First-principles data

Formula; System; Theory; Remark; Passivation reaction energy (negative if exothermic) exchanging atoms with rhombohedral Sb and Si (Fermi level at mid-gap of 4H-SiC) [eV]
Sb-for-Si substitution at a Si dangling bond whose Si is back-bonded to two C and one N, near the nitrided SiO2/4H-SiC(11-20) interface; 0.7 Å into the 4H-SiC from interface 1; HISS; "one site in one model; not checked against measurements"; 0.50